Formula  Symmetry  System  Functional  Result
ZnCdTe2  P-4m2  +3% axial strain along [110] at fixed cross-section  r2SCAN  mean distance to the nearest neighbour 2.753 Å; shortest distance from Cd to its first shell of neighbours 2.843 Å; longest distance from Cd to its first shell of neighbours 2.848 Å
Mo2Al3  I4/mmm  +2.4% biaxial strain in (001), no Poisson relaxation  r2SCAN  mean distance to the nearest neighbour 2.624 Å; shortest distance from Al to its first shell of neighbours 2.696 Å; longest distance from Al to its first shell of neighbours 2.943 Å
Ir5CuAl4  P4/mmm  -1.5% biaxial strain in (001), no Poisson relaxation  r2SCAN  mean distance to the nearest neighbour 2.533 Å; shortest distance from Cu to its first shell of neighbours 2.579 Å; longest distance from Cu to its first shell of neighbours 2.942 Å
BiSbS3  -  freestanding sheet  PBEsol  mean distance to the nearest neighbour 2.657 Å; height between the outermost atoms 6.535 Å; lattice constant a 3.921 Å; lattice constant b 6.865 Å; mean distance from the S site to its first shell of neighbours 2.805 Å
red copper oxide  Imma  +1% biaxial strain in (010), no Poisson relaxation  r2SCAN  mean distance to the nearest neighbour 1.862 Å; shortest distance from O to its first shell of neighbours 1.858 Å; longest distance from O to its first shell of neighbours 1.869 Å
stannic sulfide  R-3m  fixed SnSe2 cell  r²SCAN+D3(BJ)  mean distance to the nearest neighbour 2.620 Å; mean distance from the S site to its 3 nearest neighbours 2.620 Å
BaLaPd2P2  P-3m1  -3.6% biaxial strain in (0001), no Poisson relaxation  r2SCAN  mean distance to the nearest neighbour 2.638 Å; shortest distance from Ba to its first shell of neighbours 3.287 Å; longest distance from Ba to its first shell of neighbours 3.357 Å
hexaindium heptasulfide  P2_1/m  -2.25% biaxial strain in (010), no Poisson relaxation  r2SCAN  mean distance to the nearest neighbour 2.589 Å; shortest distance from In to its first shell of neighbours 2.519 Å; longest distance from In to its first shell of neighbours 3.017 Å
Cu3Ti-type Cu3Sn  -  [100], [010] shear strain component = +3.6%  r2SCAN  mean distance to the nearest neighbour 2.604 Å; shortest distance from Sn to its first shell of neighbours 2.671 Å; longest distance from Sn to its first shell of neighbours 2.767 Å
Sr5BiPO2  Cm  fixed Ba5BiPO2 cell  r2SCAN  mean distance to the nearest neighbour 2.650 Å; mean distance from the Sr site to its first shell of neighbours 2.636 Å
Ti4Cr3C2N5  R3m  fixed Hf4Cr3C2N5 cell  r2SCAN  mean distance to the nearest neighbour 2.169 Å; mean distance from the Ti site to its 6 nearest neighbours 2.203 Å
TaNbMo2  Pmmm  -3% biaxial strain in the (010) plane, other dimensions held  r2SCAN  mean distance to the nearest neighbour 2.726 Å; shortest distance from Nb to its first shell of neighbours 2.726 Å; longest distance from Nb to its first shell of neighbours 2.738 Å
Y3Sc2GaN6  Pmm2  on the lattice of Y3Sc2InN6  HSE06  mean distance to the nearest neighbour 2.308 Å; mean distance from the Ga site to its 6 nearest neighbours 2.308 Å
VBr2I  Ama2  spins up-down-up-down  rev-vdW-DF2  mean distance to the nearest neighbour 2.579 Å
FeCu12In3  P4/mmm  +4.5% axial strain along [100] at fixed cross-section  PBEsol  mean distance to the nearest neighbour 2.596 Å; shortest distance from Fe to its first shell of neighbours 2.470 Å; longest distance from Fe to its first shell of neighbours 2.741 Å
HfRu2TiN2  Pm  fixed HfZr2TiN2 cell  r2SCAN  mean distance to the nearest neighbour 2.089 Å; mean distance from the Ru site to its 3 nearest neighbours 2.194 Å